Calculated properties

1. oxygen vacancy near the a-SiO₂/β-Ga₂O₃(-201) interface, 6.1 Å into the β-Ga2O3 from interface 1, at a site bonded to 4 Ga: HISS (remark: one site in one model; not converged with the cell's size; the same calculation in HSE06 missed its lab check) effective U for charge state +1 -1.21 eV
2. tungsten disulphide (WS₂) (No. 194), 2H polytype, in shear on (10-10) along [-12-10], other stresses relaxed: HSE06 on r²SCAN+rVV10 geometries (remark: past the first instability in r2SCAN+rVV10; on a coarse k-mesh that may miss the band edges) E_g at the r2SCAN+rVV10 peak stress 1.31 eV
3. adsorbate-free GaAs(110), reaction Ga(CH3)3(g) → Ga(CH3)2* + CH3* (dissociative adsorption; Ga(CH3)2 goes to the Bi atom and CH3 to the Ga atom) at two bonded surface atoms (bare Ga and bare Bi), 1.35 nm² cell: transition-state theory on ωB97M-V//r²SCAN+rVV10 (remark: r2SCAN+rVV10 missed its lab check on barriers; a barrierless path may exist) log10 of the number of barrier crossings per second per free site from the gas at 1 Torr, 400 °C 2.0, log10 of the number of barrier crossings per second per free site from the gas at 1 Torr, 550 °C 1.6, log10 of the number of barrier crossings per second per free site from the gas at 1 Torr, 700 °C 1.4
4. hydroxyl-terminated α-Al₂O₃(0001) at a bridging OH coverage of 15.3 nm⁻², C atom (bonded to H and 2 C; one of 7 alike) of intact adsorbed MgCp2, coverage 0.73 per nm²: r²SCAN+rVV10 (remark: partly dissociated, with a bond stretched by over 18%) bond distance R(C–H) 1.08 Å, shortest C-C bond distance 1.40 Å, C-C bond length (max) 1.42 Å, vertical distance above the highest heavy atom of the adsorbate-free surface 2.8 Å
5. BN (F-43m), Ni on B's site, net spin 2 μB at charge +1 and 3 μB at charge 0: HSE06 (remark: such values missed their lab check) energy released on relaxing charge state +1 from the equilibrium geometry of charge state 0 to its own 0.32 eV, Huang–Rhys factor for lattice relaxation after the charge-state change 0 → +1, evaluated in charge state +1 3.1, effective mode energy in charge state +1, one-dimensional +1/0 configuration coordinate 77 meV, energy released on relaxing charge state 0 from the equilibrium geometry of charge state +1 to its own 0.37 eV, Huang–Rhys factor for lattice relaxation after the charge-state change +1 → 0, evaluated in charge state 0 3.5, effective mode energy in charge state 0, one-dimensional +1/0 configuration coordinate 85 meV
6. fully NH-covered TiN(111), with NH on the N sites that continue the bulk lattice, adsorbed product of the step N-H* + BCl3 → N-BCl2* + HCl, coverage 1.08 per nm²: r²SCAN on r²SCAN+rVV10 geometries (remark: an idealized termination; the product may have lower forms) surface work function in the presence of the adsorbate 3.61 eV
7. Q³ α-cristobalite SiO₂(101) surface (4.9 SiOH nm⁻²), band of the bend of OH bonded to Si (mixed with the Si-O stretch of OH bonded to Si; motion of the slab's own bonds; the higher in wavenumber of 2 such; 4 modes per cell) at the reacting site before the step O-SiMe3* + AlCl3 → O-AlCl2* + SiMe3Cl (earlier: SiMe3(NMe2) binds at O-H and loses NMe2 as HNMe2), 1.6 nm² cell: PBEsol (remark: not checked against measurements; rough, from few k-points) IR band intensity per simulation cell (sum over both field directions parallel to the surface) 330 km/mol
8. a bilayer of MoSiGeN4 (N-Ge-N-Mo-N-Si-N from the bottom) on WSi2N4 in AbBcBbA CaAbAaC stacking, sites lettered from the bottom, anions in capitals, strained to a common lattice: rev-vdW-DF2 (remark: not checked against measurements) ΔE relative to AbBcBbA BcCaCcB stacking 4.81 meV per unit cell, d_int (distance between the layers' facing atomic planes) 2.960 Å, electrostatic potential offset between vacuum plateaus (top minus bottom) 477.2 mV, rigid-layer shear (C) mode frequency 14.7 cm⁻¹, rigid-layer breathing mode frequency 28.1 cm⁻¹
9. β-Si3N4 (P63/m), interstitial Ag, charge -2, spin 1/2, about Cs symmetry, nucleus: Si with 4 N at 1.67 to 1.74 Å, 5.55 Å from the atom with the most spin: r²SCAN on HSE06 geometries (remark: this charge is never the stable one; the isotropic part lacks core polarization) ²⁹Si isotropic hf coupling (A_xx + A_yy + A_zz)/3 -15.3 MHz, anisotropic ²⁹Si hyperfine constant b (A∥ = a + 2b) -0.90 MHz
10. W substituting for Ni at the Σ9 (221)[1-10] symmetric tilt grain boundary in CsCl-type NiAl, substituting on the most open Ni site, one solute atom per 0.74 nm²: r2SCAN (remark: not checked against measurements) impurity segregation energy with respect to a substitutional lattice site in bulk NiAl (negative if bound) -0.17 eV
11. a-InGaZnO (In:Ga:Zn = 2:3:1), O atom (bonded to 1 In and 2 Ga at 1.85 to 2.14 Å), defect-free, quenched sample 7: LAK on r²SCAN geometries (remark: such values missed their lab check; a learned potential made the glass) ¹⁷O quadrupole coupling constant (C_Q) 5.04 MHz
12. clean InP(110) surface after uptake of 8.2 I atoms/nm², removal of one surface atom as PI3(g), 1.47 nm² cell: RPBE//r²SCAN+rVV10 (remark: not checked against measurements; a rebuilt layer, which a real surface needn't reach; an upper bound) ΔE_rem (minimum over sites found, any ligands supplied by the surface) 1.38 eV
13. Ga-As bond breaking by HCl(aq) in GaAs modeled as a GaCl₂(H₂O)-AsH₂ cluster, 3 further explicit waters, etchant at 1 mol/L, its parts already together, a path on which the metal first binds the new group: ωB97M-V/SMD//B3LYP-D4 (remark: this method missed its lab check; includes the metal's uptake of water; the metal may hold too few waters) G_rel of intermediate 2 after coordination of a new non-water ligand to the metal and before bond cleavage (25 °C, reference: separated reactants) -4.0 kJ/mol
14. m-zirconium oxide, fluorine–yttrium complex (F_{O}–Y_{Zr}), charge +1, spin 1/2, on the O site with 3 Zr at a mean 2.09 Å, about C1 symmetry, nucleus: Zr with 7 O at 2.07 to 2.19 Å, 2.16 Å from the atom with the most spin: HSE06 (remark: the isotropic part is numerically unsure by about 3 MHz; the isotropic part lacks core polarization) A(⁹¹Zr) principal value (smallest in magnitude) 9.63 MHz, intermediate-magnitude principal value of the ⁹¹Zr hyperfine tensor 11.4 MHz, A(⁹¹Zr) principal value (largest in magnitude) 12.2 MHz
15. Ga vacancy with added 3 H near the interface of Si3N4 on the polar faces of Al0.25Ga0.75N, 3.2 Å into the Al0.25Ga0.75N from interface 1, the metal face, (0001), of Al0.25Ga0.75N against Si3N4: HISS (remark: one site in one model; not checked against measurements) total binding energy with respect to 3 isolated H atoms (positive = stable), with the charge state held at 0 14.21 eV, energy to remove 3 H atoms to the free-atom limit, Fermi level at the Al₀.₂₅Ga₀.₇₅N midgap 13.97 eV, energy released on binding 3 free H atoms, E_F = E_CBM of Al₀.₂₅Ga₀.₇₅N 7.77 eV
16. reaction Mo(PF3)* → Mo* + PF3* on Mo/Si-terminated tetragonal MoSi2(110): harmonic transition-state theory on optB88-vdW//rev-vdW-DF2 (remark: the same calculation in rev-vdW-DF2 missed its lab check on barriers; the saddle has no imaginary mode on a rigid slab) log10 of the reverse rate constant in s⁻¹ at 300 °C, per site at unit coverages 11.4
17. GaN (P63mc) with Hg on 2.78% of the Ga sites (1.2×10²¹ cm⁻³), periodic array of neutral dopants, at the undoped r2SCAN lattice, no spin-orbit coupling: HSE06 on r²SCAN geometries (remark: not checked against measurements) change in CBM energy due to doping, with the host atom cores as reference -0.038 eV, remaining spectral weight at the bottom of the conduction band 99 %, projection of the CBM state onto Hg 2.5 %, conduction-band-edge spin splitting ΔE_c (minority − majority) 0.028 eV
18. the aqueous equilibrium [Pd(C3H4N2)(H2O)3]²⁺ + C3H4N2 ⇌ [Pd(C3H4N2)2(H2O)2]²⁺ + H2O, ligand, in any protonation state: pyrazole: DLPNO-CCSD(T)/CBS//B3LYP-D4 plus ωB97M-V/SMD solvation with no outer waters (remark: the same calculation in ωB97M-V/SMD missed its lab check; the method's mean absolute error on like measurements is 9.5 log units) decadic logarithm of the complexation constant at 25 °C 9.8
19. ZrO₂ on SiO₂ (both amorphous), O atom (bonded to 1 Si at 1.61 Å and 1 Zr at 1.94 Å with an angle of 136°; 2.8 Å from the defect's centre; 0.4 Å into the amorphous SiO2 from the interface) at an O vacancy (charge 0; 0.3 Å into the amorphous ZrO2 from the interface) in a stack: PBEsol ΔSCF on HSE06 geometries (remark: atoms' shifts narrowly missed their lab check; one small model of the interface) XPS binding-energy shift of O 1s from the same atom's defect-free value -0.12 eV, initial-state component of the O 1s CLS vs. the same atom in the defect-free cell 0.05 eV, final-state component of the O 1s CLS vs. the same atom in the defect-free cell -0.17 eV
20. hydroxylated wurtzite ZnO(0001), with 5.6 bridging OH per nm², surface Zn atom (bonded to 4 O; 1.3 Å below the adsorbate-free surface's top heavy atom; Zn-O 1.96 to 2.02 Å; one of 2 alike) beside the adsorbed product of the step O-H* + O-GaMe2* → (O)2GaMe* + CH4 (earlier: GaMe3 binds at O-H and loses Me as CH4), coverage 0.92 per nm²: r²SCAN on r²SCAN+rVV10 geometries (remark: the slab has an unscreened polarization field; the product may have lower forms) ground-state partial charge on Zn from Bader analysis 1.30 e, Bader charge of Zn with the core hole (hole charge included) 1.88 e, max–min spread in initial-state Zn 2p3/2 chemical shifts among like atoms 0.08 eV
21. diamond cubic Si (Fd-3m), Ir on Si's site, neutral, 1 unpaired electron: PBEsol (partly with r²SCAN force constants) + T-matrix (remark: not checked against measurements; leaves out scattering by the defect's spin or reorientation; rough, as its electronic state depends on the k-points) frequency of the lowest phonon-scattering resonance, sharp or broad, determined from scattering phase shifts 1.8 THz
22. non-crystalline In-Zn oxide of metal composition In:Zn = 1:5, O atom (bonded to 1 In and 3 Zn; 3.78 Å from the defect) at an O vacancy holding one H (charge -1; as H on metal; the missing O was bonded to 1 In and 3 Zn; nearest metals Zn at 1.7 Å, Zn at 1.9 Å, In at 2.1 Å, Zn at 2.6 Å and Zn at 2.9 Å): HSE06 on r²SCAN geometries (remark: such values missed their lab check; a learned potential made the glass; it may ionize in a larger cell; metals trap two of the electrons, and in HSE06 such forms are almost never as stable as charge +1) ¹⁷O quadrupole coupling constant (C_Q) 1.81 MHz
23. clean GaN(10-10) surface, F atom (bonded to Xe) of intact adsorbed XeF2, coverage 1.01 per nm²: HSE06 ΔSCF on r²SCAN+rVV10 geometries (remark: its lab check passed, but had no case like this; at best metastable, as a reacted form is lower; less sure, as electrons probably drifted into a level that the hole pulls down) E_B(F 1s) (adsorbate-free surface E_vac = 0, calibrated to one experimental line) 688.59 eV
24. Al7 N8 Sc1 (No. 8), rhenium on the aluminum site (Re_{Al}), an ordered alloy, on the 2a site with 4 N neighbours at a mean 1.91 Å: r²SCAN with HSE06 band edges (remark: spin-orbit coupling matters here, and is left out; less sure for a partly filled d or f shell; the host's gap may be too narrow) (2+/1+) charge transition level above the VBM 2.42 eV, (2+/1+) charge transition level below the CBM 2.92 eV, (1+/0) charge transition level above the VBM 3.37 eV, (1+/0) charge transition level below the CBM 1.98 eV, (0/1−) charge transition level above the VBM 3.97 eV, (0/1−) charge transition level below the CBM 1.38 eV
25. Sb grain-boundary diffusion in the (10-11)[1-210] symmetric tilt GB of HCP Ru: r2SCAN (remark: this method missed its lab check) Arrhenius activation energy for diffusion along [1-210], including any point-defect formation term 3.50 eV, Arrhenius activation energy for diffusion along [10-1-2], including any point-defect formation term 4.17 eV, activation energy in the easiest direction minus the bulk value -1.24 eV, segregation-corrected activation energy difference, Q_gb + E_seg − Q_bulk (easiest direction) -1.55 eV
26. GeSe glass, reaction Ge-Se + HF → Ge-F + H-Se of one molecule with one Ge-Se bond, at one 2.55 Å bond picked for a low transition state, with the attacked Ge bonded to 2 Se, and the leaving Se to 2 Ge at an angle of 107° to the bond, with the molecule beside it, before it reacts: r²SCAN+rVV10 (remark: a learned potential made the glass) internuclear distance r between the attacked germanium and the leaving selenium 2.54 Å, distance between the attacked Ge and the F of the molecule 3.62 Å, distance between the attacking molecule's fluorine and the transferring hydrogen 0.98 Å, Se···H distance (leaving atom to transferred atom) 2.98 Å
27. wz-Al₀.₆₇Sc₀.₃₃N with a cation-site Y concentration of 16.7%, (0001) film at +1% biaxial strain, one quasi-random Al24Sc16Y8N48 cell, uniform polarization reversal through the layered hexagonal structure: HSE06 on r²SCAN+rVV10 geometries (remark: not checked against measurements) polarization reversal barrier 128.9 meV per formula unit
28. clean Cu(110) surface after addition of 2.8 S/nm², recoil ejection of S from the surface, kick along the outward normal to the S atom, which has 5 S-Cu bonds to the surface and is outermost, 0.72 nm² cell at 0 K, one trajectory after a recoil of 5.594 eV: r²SCAN molecular dynamics maximum restoring force F_max on S 3.13 eV/Å, outward normal displacement of S at peak force 1.14 Å, θ_exit (from the surface normal, as the S comes clear) 0 °, lateral kinetic energy of the S atom as it clears the surface 0.00 eV, slab kinetic energy at the moment of S escape 0.15 eV, maximum substrate atom displacement at the moment of S escape 0.19 Å
29. N vacancy plus H close to the interface between Al₂SiO₅ and the (0001) face of GaN, 1.5 Å into the GaN from interface 1, the Ga face, (0001), of GaN against Al2SiO5: HSE06 (remark: one site in one model; the passivant doesn't stay bonded at the defect; its depth differs with its charge; this method missed its lab check) Fermi contact coupling of 69Ga at the atom carrying the most spin, charge state +3 2218.9 MHz
30. OH⁻-mediated scission of the Si–O bond of the SiGe cluster model SiH(GeH₃)₂-OH in water, 3 further explicit waters, etchant at 1 mol/L, associative path: LC-ωPBE-D3(BJ)/SMD//B3LYP-D4 (remark: this method missed its lab check) largest free energy barrier at 25 °C measured from the reactants or any preceding minimum 58.5 kJ/mol, lg(k/s⁻¹) per bond from Eyring theory at 25 °C and c(etchant) = 1 mol/L 2.6
31. ML WSe₂, one impact of a neutral 25 eV Xe atom, incident along the normal, aimed at a point 0.1 Å from the highest W atom, on a line that passes 1.84 Å from Se at the top and 1.87 Å from Se at the top, slab at 0 K, depths below the host's highest atom, negative above it: r²SCAN molecular dynamics (remark: one trajectory, not a mean) nearest-neighbor distance of the projectile at t = 77.9 fs 2.38 Å, nearest-neighbor distance of the projectile at t = 119.1 fs 2.92 Å, nearest-neighbor distance of the projectile at t = 161.1 fs 2.95 Å, nearest-neighbor distance of the projectile at t = 196.7 fs 3.18 Å, nearest-neighbor distance of the projectile at t = 250.8 fs 4.18 Å, nearest-neighbor distance of the projectile at t = 276.9 fs 4.54 Å
32. antipolar o-HfO₂ (Pbca) with 6.25% of cation sites occupied by Al and 6.25% by Nb, clamped to the polar phase's (001) plane at -2% biaxial strain, in its own lowest orientation, one quasi-random Hf28Al2Nb2O64 cell: r²SCAN+rVV10 cell volume normalized per cation site 32.48 Å^3, average biaxial film stress σ_f (compressive negative) 1.3 GPa